Task: estimate the TASK on r²SCAN geometries result for heavily doped GaP (F-43m) with 3.12% substitution of Ga by Tl ([Tl] = 7.7×10²⁰ cm⁻³) (neutral dopants in a periodic supercell, undoped r2SCAN lattice parameters, without SOC) (remark: not checked against measurements).
Answer: energy shift of the top of the valence band on doping, with the cores of the host atoms lined up 0.043 eV, Bloch spectral weight of the VB edge 98 %, fraction of the valence band edge state on thallium 1.6 %, change in CBM energy due to doping, with the host atom cores as reference -0.019 eV, unfolded spectral weight of the conduction band minimum 90 % and Tl contribution to the conduction band minimum 7.1 %

Q: What does r2SCAN give for Mg at the Σ5 (310)[001] symmetric tilt grain boundary in fcc Ir (substituting for Ir 1.8 Å from the boundary plane, one solute atom per 0.94 nm²) (remark: this method missed its lab check)?
A: The E_seg vs. substitutional solute in bulk Ir (E_seg < 0: segregation favored) is 0.17 eV.

Task: estimate the r²SCAN+rVV10 on rescaled r²SCAN geometries result for F trapped at a vacancy of W in WSi2 in I4/mmm (remark: not checked against measurements).
Answer: log₁₀(N_vac/N_host) for a trapped F fraction of 0.5 at T = 100 °C -63.2, log₁₀(N_vac/N_host) for a trapped F fraction of 0.5 at T = 400 °C -35.1 and log₁₀(N_vac/N_host) for a trapped F fraction of 0.5 at T = 800 °C -22.0

Task: estimate the optB88-vdW//rev-vdW-DF2 result for SiH2CH3 on Mo3Si(110) with Si termination and an Cl precoverage of 8.9 per nm² (supercell area of 1.35 nm²) (remark: the same calculation in rev-vdW-DF2 missed its lab check on clean surfaces; the layer rearranges into a higher form than its reference, and a lower one may exist).
Answer: formation energy w.r.t. CH4(g) + SiH4(g) + H2(g) 0.83 eV and shift in adsorption energy vs. the clean surface (positive if weaker) 1.72 eV

Task: estimate the rev-vdW-DF2 result for the reaction CH2CCHCCH* → CH2CCHC* + CH* on Sc/Si-terminated ScSi(010) (axes c < a < b) (remark: not checked against measurements).
Answer: reaction energy E_rxn, non-interacting separate adsorbates 0.46 eV

Task: estimate the LAK on r²SCAN geometries result for an O atom (bonded to 3 In and 1 Ga; 3.61 Å from the defect) at interstitial H (charge -1; as a hydroxyl; nearest metals Ga at 2.2 Å, Ga at 2.7 Å, Ga at 2.7 Å, Ga at 2.8 Å and In at 3.0 Å) in a-In–Ga–Zn–O with cation ratio In:Ga:Zn = 1:4:1 (remark: such values missed their lab check; a learned potential made the glass; metals trap two of the electrons, and in HSE06 such forms are almost never as stable as charge +1; includes a lasting rearrangement of the glass).
Answer: electric quadrupole coupling constant C_Q of the O-17 nucleus 2.61 MHz

Q: What does r²SCAN on r²SCAN+rVV10 geometries give for a surface C atom (bonded to H and 3 Si; level with the adsorbate-free surface's top heavy atom) beside reacted EtSH (split into C2H5S (on Si) and H (on C)) on 4H-SiC (11-20), clean (adsorbate coverage of 0.93 per nm²) (remark: other products may be lower)?
A: The ground-state partial charge on C from Bader analysis is -2.11 e and the final-state partial charge on C from Bader analysis, including the charge of the core hole is -2.05 e.

Q: What does DD-r²SCAN give for Au on Zr's site in monoclinic ZrO2 in P21/c (net spin 1 μB at charge -2 and 0 μB at charge -3, in a metastable form at charge -3) (remark: the host also self-traps holes; such values missed their lab check)?
A: The classical (Franck-Condon) emission energy for radiative hole capture at charge -3 is 2.55 eV and the vertical optical transition energy for hole ionization at q = -2 is 5.43 eV.

Task: estimate the B2GP-PLYP-D3(BJ)//ωB97X-D3(BJ) result for gaseous Mg(EtCp)F (name: (ethylcyclopentadienyl)fluoromagnesium) (remark: not checked against measurements).
Answer: first vertical ionization energy 8.78 eV, adiabatic ionization potential 8.40 eV, AEA 0.18 eV and anion VDE 0.92 eV

Task: estimate the RPBE on rescaled r²SCAN geometries result for an additional Ar atom in a-WSi2 (in one cell, at the highest saddle of the easiest endless path, with nearby atoms W 2.59, Si 2.61, Si 2.62, Si 2.65, Si 2.70, W 3.21, W 3.32 Å away, without zero-point energy) (remark: not checked against measurements; a site's energy may be too low, if the glass itself settled; a most stable site has a host atom moved to another place, and a lower one may have been missed; for H in metallic glasses such barriers are mostly above the measured ones; a learned potential made the glass).
Answer: diffusion activation energy 4.57 eV

Task: estimate the binary-encounter-Bethe (BEB) theory on G0W0 levels//ωB97X-D3(BJ) result for gaseous ZrCl2(OH)2 (name: dichlorodihydroxozirconium) (remark: not checked against measurements).
Answer: total electron-impact ionization cross section at 100 eV 14.8 Å², total electron-impact ionization cross section at 200 eV 11.9 Å², total electron-impact ionization cross section at 500 eV 7.07 Å² and total electron-impact ionization cross section at 1000 eV 4.30 Å²

Q: What does TASK on r²SCAN geometries give for GaN:Bi (P6_3mc, N_Bi = 6.1×10²⁰ cm⁻³, substitutional on 1.39% of the N sublattice) (neutral dopants in a periodic supercell, undoped r2SCAN lattice parameters, without SOC) (remark: the same calculation in HSE06 missed its lab check; other states lie between the host-like edges)?
A: The calculated doped-minus-undoped band gap difference using the host-like band edges is 0.099 eV.

Task: estimate the RPBE//r²SCAN+rVV10 result for the reaction Ba(Me2amd)* + F* + H(Me2amd)(g) → Ba(Me2amd)2* + HF(g) (Me2amd = N,N'-dimethylacetamidinate) at a top Ba atom (originally bonded to 7 F) on (111) BaF2 surface (1.48 nm² supercell) (remark: not checked against measurements).
Answer: reaction energy of the ligand's uptake 2.05 eV

Q: What does rev-vdW-DF2 give for the band of the Ga-O stretch of OH bonded to Ga (one mode per cell) at the reacting site after the step O-H* + Si(OEt)4 → O-Si(OEt)3* + EtOH on amorphous InGaZnO4 with 6.9 OH per nm² (1.2 nm² cell) (remark: one small patch, and a learned potential made the glass; the product may have lower forms)?
A: The mean internuclear distance r of the bonds taking part in the stretch is 1.797 Å.

Q: What does HSE06 on r²SCAN geometries give for an O atom (bonded to 4 Zn at 1.93 to 2.06 Å) in a-In–Ga–Zn–O with cation ratio In:Ga:Zn = 1:3:6 (defect-free quenched configuration #8) (remark: such values missed their lab check; a learned potential made the glass)?
A: The electric quadrupole coupling constant C_Q of the O-17 nucleus is 1.97 MHz.

Task: estimate the r²SCAN ΔSCF on r²SCAN+rVV10 geometries result for a W atom (bonded to 6 Cl, and to O of the surface) of intact adsorbed WCl6 on hydroxylated monoclinic HfO2(-111), with 2.3 terminal OH and 2.3 bridging OH per nm² (coverage 0.76 per nm²) (remark: not checked against measurements; at best metastable, as a reacted form is lower; a bond of the surface opens; less sure, as electrons probably drifted into a level that the hole pulls down; less sure for a transition metal in a compound).
Answer: tungsten 4f7/2 core-electron binding energy shift (ΔCEBE) from W bonded to 6 Cl in gaseous WCl6 -2.11 eV and final-state component ΔE_final of the W 4f7/2 shift from W bonded to 6 Cl in WCl6 gas -1.40 eV